| Formula | Space group | System | Method | Remark | Result |
|---|---|---|---|---|---|
| lanthanum copper oxysulfide | No. 129 | +1.5% biaxial strain in the (110) plane, other dimensions held | GGA-PBE | - | hole mass (harmonic mean over directions) 0.886 m_e; energy relative to the unstrained cell 3.891 meV/atom; mean in-plane stress, positive in tension 2.542 GPa |
| KLaTi$_{2}$O$_{6}$ | No. 123 | - | r²SCAN | doubtful | hole mass (harmonic mean over directions) 1.412 m_e |
| SnGeSi$_{10}$ | No. 8 | - | GGA-PBE | - | hole mass (harmonic mean over directions) 0.200 m_e |
| Sn4SSe2Te | Pm | - | PW91 | - | hole mass (harmonic mean over directions) 0.437 m_e |
| rutile SnO2 | P42/mnm | -1% uniaxial strain along [100] | GGA-PBEsol | - | hole mass (harmonic mean over directions) 1.473 m_e; energy relative to the unstrained cell 0.477 meV/atom; uniaxial stress, positive in tension -0.999 GPa |
| W$_{2}$Mo$_{2}$S$_{7}$Se | No. 6 | -2.4% biaxial strain in the (001) plane, other dimensions held | r²SCAN+D3(BJ) | - | hole mass (harmonic mean over directions) 0.822 m_e; energy relative to the unstrained cell 20.87 meV/atom; mean in-plane stress, positive in tension -7.818 GPa |
| SnSiC2 | P63mc | - | LDA | - | hole mass (harmonic mean over directions) 0.482 m_e |
| K$_{2}$NaYF$_{6}$ | No. 225 | - | r²SCAN | doubtful | hole mass (harmonic mean over directions) 4.394 m_e |
| CuAlTi2O6 | R3 | -2.25% biaxial strain in the (0001) plane, other dimensions held | r²SCAN | doubtful: two programs disagree under PBEsol | hole mass (harmonic mean over directions) 4.077 m_e |
| CdMnS$_{2}$ | No. 8 | - | GGA-PBE | doubtful | hole mass (harmonic mean over directions) 0.883 m_e |
| Ga$_{4}$TeSe$_{2}$S | No. 156 | -0.5% uniaxial strain along [11-20] | PBE+D3(BJ) | - | hole mass (harmonic mean over directions) 0.257 m_e; energy relative to the unstrained cell 0.192 meV/atom; uniaxial stress, positive in tension -0.411 GPa |
| NbReS$_{4}$ | - | 2D slab, +0.8% biaxial strain in its plane | GGA-PBE | - | hole mass (harmonic mean over directions) 1.914 m_e; energy relative to the unstrained cell 1.651 meV/atom; mean in-plane stress, positive in tension 1.234 N/m |
| SnZnO$_{2}$ | No. 99 | at 4.5 GPa | GLLB-SC | doubtful | hole mass (harmonic mean over directions) 0.630 m_e |
| AgCuCr$_{2}$O$_{4}$ | No. 12 | - | WC+U | doubtful | hole mass (harmonic mean over directions) 2.987 m_e |
| Li$_{3}$Te$_{4}$TaO$_{12}$ | No. 1 | -2.25% biaxial strain in the (001) plane | GGA-PBEsol | - | hole mass (harmonic mean over directions) 2.868 m_e |
| K$_{3}$Cu$_{3}$As$_{2}$ | No. 166 | -1.5% biaxial strain in the (0001) plane | GLLB-SC | - | hole mass (harmonic mean over directions) 1.005 m_e |
| Pb$_{2}$HfZrO$_{6}$ | No. 123 | - | LDA | doubtful | hole mass (harmonic mean over directions) 0.714 m_e |
| ordered In$_{0.6}$Al$_{0.4}$P | No. 119 | +1% biaxial strain in the (001) plane | r²SCAN+D4 | - | hole mass (harmonic mean over directions) 0.283 m_e |
| Pb$_{2}$ZrSnO$_{6}$ | No. 38 | - | r²SCAN | - | hole mass (harmonic mean over directions) 0.667 m_e |
| pyrochlore Lu2Zr2O7 | Fd-3m | - | r²SCAN | doubtful | hole mass (harmonic mean over directions) 1.243 m_e |
| h-boron nitride | - | +1.2% biaxial strain in the (0001) plane | LDA | doubtful | hole mass (harmonic mean over directions) 0.914 m_e |
| Cd$_{4}$SSe$_{2}$Te | No. 6 | +2% biaxial strain in the (001) plane | GGA-PBEsol | doubtful: the gap is so narrow that the bands may be inverted | hole mass (harmonic mean over directions) 0.159 m_e |
| ordered WS$_{0.75}$Se$_{1.25}$ | No. 156 | +1% biaxial strain in the (0001) plane | GFN1-xTB (tight binding) | - | hole mass (harmonic mean over directions) 0.719 m_e; energy relative to the unstrained cell 2.388 meV/atom; mean in-plane stress, positive in tension 2.083 GPa |
| ordered MgCl$_{1.5}$Br$_{0.5}$ | No. 187 | - | r²SCAN | doubtful | hole mass (harmonic mean over directions) 3.037 m_e |